Compound, Method, Zn-Cl bond distance to the departing ligand in the reactant complex [Å], Cumulative Wiberg-Mayer bond order of the leaving ligand to the remaining fragment, Relaxed force constant of the bond that breaks [N/m], Atoms-in-molecules (AIM) charge on the leaving ligand in the reactant [e], Electronic dissociation energy to unrelaxed fragments [kJ/mol]
gas-phase reaction ZnFCl → ZnF + Cl, PBE0-D3(BJ), 2.055, 0.56, 282, -0.54, 429
gas-phase reaction ZnCl(NH2) → Zn(NH2) + Cl, PBE0-D3(BJ), 2.074, 0.48, 261, -0.59, 452
gas-phase reaction ZnClI → ZnI + Cl, PBE0-D3(BJ), 2.077, 0.47, 262, -0.56, 425